{"formula": "cubic Y2O3", "sg": "Ia-3", "case": "Al on Y's site next to F on O's site, charge +1, on the Y site with 6 O at 2.25 to 2.33 Å, atom: Y with 5 O at 2.21 to 2.41 Å and 1 F at 2.31 Å, 2.3 Å from the defect", "xc": "r2SCAN ΔSCF", "remark": "such values missed their lab check, which had only other elements", "yttrium 3d core-electron binding energy minus its value at the same site in the defect-free lattice [eV]": 0.68, "Y 3d core-level shift with respect to the site-averaged pristine bulk value [eV]": 0.76, "initial-state contribution to the Y 3d core-level shift relative to the same site in the perfect crystal [eV]": 0.67, "ΔEB(Y 3d) due to final-state effects (vs. the same site in the pristine host) [eV]": 0.01}